Calculated properties

## HgCdO2 [C2/m]
r²SCAN+rVV10 results
net magnetic moment μ: 0.00 Bohr magnetons per atom

## Al<sub>2</sub>GeSb<sub>2</sub> [Pmn2<sub>1</sub>]
r²SCAN+rVV10 results
average volume per atom: 27.9 Å³/atom

## Fe<sub>4</sub>SiAs<sub>3</sub> [P6<sub>3</sub>/mmc]
DFT-r2SCAN results
modulus of elasticity in shear: 72 GPa
modulus of elasticity in tension: 178 GPa

## Ni<sub>2</sub>Sc<sub>2</sub>Te<sub>5</sub> (nickel scandium telluride) [C2/m]
r²SCAN+rVV10 results
average volume per atom: 26.0 Å³/atom

## SbI<sub>2</sub>Cl<sub>7</sub> [P-1]
optB86b-vdW results
density: 3.21 g/cm^3
signed distance to the hull of all other phases (positive above): 56 meV atom⁻¹

## CuSe [F-43m]
r²SCAN+rVV10 results
density: 5.96 g/cm^3
E<sub>coh</sub> per atom: 3.59 eV atom⁻¹
total density of states (TDOS) at E<sub>F</sub>: 0.791 per eV per atom
measured: CuSe (P63/mmc): cohesive energy = 603 kJ/mol (heats of formation); CuSe (klockmannite, P63/mmc): density = 6.122 g/cm³ (298 K, X-ray density)

## ZrHPO<sub>4</sub>F<sub>2</sub> [P-1]
diffusion Monte Carlo on cohesion (with LDA's fixed nodes) results
diffusion Monte Carlo cohesive energy: 5.55 eV atom⁻¹

## cementite-type Co<sub>3</sub>C
DFT-r2SCAN results
maximum local magnetic moment: 1.38 μB
magnetic polarization J: 1.27 T
magnitude of the spin polarisation P at the Fermi energy: 60 %
energy of the lowest non-ferromagnetic order relative to the ferromagnetic state: 43 meV per magnetic atom